DFT results

Q: What does LDA give for aluminum oxide (Al<sub>2</sub>O<sub>3</sub>) in R3m (+2.4% strain applied along the [0001] axis)?
A: The elastic strain energy is 5.794 meV atom⁻¹ and the σ<sub>uniaxial</sub> (tensile > 0) is 8.802 GPa.

Q: What does HSE06@PBE give for strontium zirconium tin oxide (Sr<sub>2</sub>ZrSnO<sub>6</sub>) in P4/m ((110)-plane biaxial strain: +0.5%)?
A: The computed E<sub>g</sub> is 5.11 eV.

Q: What does rev-vdW-DF2 give for Ge2STe in Cm?
A: The computed E<sub>g</sub> is 0.75 eV.

Q: What does r2SCAN give for HfSiO<sub>4</sub> in Fmmm (-2.4% strain applied along the [010] axis)?
A: The lattice parameter a is 5.592 angstrom, the lattice parameter b is 13.16 angstrom, the lattice parameter c is 15.15 angstrom, the theoretical density is 3.224 g cm⁻³, the ⟨d<sub>NN</sub>⟩ is 1.715 angstrom and the shortest Hf–neighbor distance in the first coordination shell is 1.907 angstrom.
Experiment gives unstrained HfSiO4 (tetragonal, I41/amd) a density of 7 g/cm³ (298 K).

Q: What does PBE give for Ge2SiN4 in Pm?
A: The conduction-band effective mass is 0.33 m₀.

Task: estimate the GLLB-SC result for ordered Hf<sub>0.75</sub>Ti<sub>0.25</sub>S<sub>2</sub> in P2/m (remark: doubtful).
Answer: conduction-band effective mass 0.72 m₀

Task: estimate the PET-OMat-S (machine-learned potential) result for intermetallic IrCoNi<sub>2</sub>Al<sub>4</sub> in Pmmm.
Answer: atomic volume 12.4 Å³ per atom

Task: estimate the PBE result for InNbCSn in P3m1 (at 0.5 GPa).
Answer: atomic volume 20.5 Å³ per atom